According to rev-vdW-DF2 + harmonic transition-state theory, H migration toward the interior of Al<sub>3</sub>Sc at its Al/Sc-terminated (111) facet (the most weakly bound atom of an adsorbed layer of 10.3 H atoms/nm² (9 per cell), with the others left on the surface, from its most stable site up to 2.15 Å deep to that 2.15 to 4.3 Å deep, no tunneling) (remark: not checked against measurements) has a log₁₀ k (T = 200 °C, k in s⁻¹) of 7.7, a log₁₀ k (T = 300 °C, k in s⁻¹) of 8.7 and a log₁₀ k (T = 400 °C, k in s⁻¹) of 9.4. At the B2GP-PLYP-D3(BJ)//ωB97X-D3(BJ) level, the gas-phase dissociative ionization e⁻ + AsMe2(iPr) → AsMe(iPr) + CH3⁺ + 2 e⁻ (remark: not checked against measurements) shows a reaction threshold energy from thermochemistry at 0 K of 12.48 eV. At the rev-vdW-DF2 level, Mo(C<sub>2</sub>H<sub>5</sub>)Cl<sub>3</sub>/Mo(110) (remark: a bond is so stretched that an adsorbate may be little more than its pieces) shows a q<sub>Bader</sub>(ads) of -1.43 e, an adsorption-induced work function change at a coverage of one adsorbate per 1.12 nm² of -0.43 eV and a highest harmonic wavenumber of the adsorbate of 2981 1/cm. At the r2SCAN+rVV10//rev-vdW-DF2 level, the dissociation of adsorbed CH<sub>3</sub>CH<sub>2</sub>CH into adsorbed CH<sub>3</sub>CH<sub>2</sub>C and H on Pt(111) (remark: the same calculation in rev-vdW-DF2 missed its lab check; the saddle has no imaginary mode on a rigid slab; the saddle is mainly another motion than the bond's breaking) shows an intrinsic activation energy of the surface step, from the adsorbed reactant of 0.15 eV. According to optB88-vdW//r2SCAN+rVV10, the reaction O-H* + AlMe3 → O-AlMe2* + CH4 (AlMe3 = trimethylaluminium) at a full inhibitor layer of acetic acid (bound by AcOH + OH* → C2H3O2* + H2O; 3.4 per nm²), less one molecule per cell, on amorphous SiO2 with 4.1 OH per nm² (1.45 nm² cell) (remark: not checked against measurements; one patch of a glass that a learned potential made; the slab has a lower form) has an energy of the transition state with respect to the separated reactants of -0.52 eV, an activation energy from the adsorbed state of 0.61 eV, a TS energy on the inhibited surface relative to that on the uninhibited surface, each at its best site of 0.42 eV, an energy of the adsorbed products relative to the separated reactants of -2.35 eV and a ΔE, separated reactants → separated products of -2.16 eV. At the HSE06 on r2SCAN geometries level, an O atom (bonded to 1 In, 1 Ga and 1 Zn; 3.54 Å from the defect) at an O vacancy (charge 0; the missing O was bonded to 2 Ga and 1 Zn; nearest metals Ga at 1.4 Å, Ga at 1.5 Å, Zn at 2.8 Å, In at 2.9 Å and In at 3.4 Å) in a-InGaZnO<sub>4</sub> (remark: such values missed their lab check; a learned potential made the glass; includes a lasting rearrangement of the glass) shows a ¹⁷O quadrupole coupling constant (C_Q) of 6.28 MHz. According to PBE0-D3(BJ), gaseous Zr(NHEt)(NMe2)3 has a permanent dipole moment of 0.51 D, a HOMO eigenvalue of -5.76 eV, a calculated HOMO/LUMO gap, ΔE<sub>H</sub>-L of 5.46 eV, a ZPE correction to the electronic energy of 852.7 kJ mol⁻¹, an entropy at 298 K and standard pressure of 632 J/(mol K) and a calculated harmonic wavenumber of the strongest IR absorption band of 2961 1/cm. According to ωB97M-V//ωB97X-D3(BJ), gaseous Al(NH2)2 (name: diamidoaluminium) has a root-mean-square radius of the orbital emptied on vertical ionisation of 1.7 angstrom.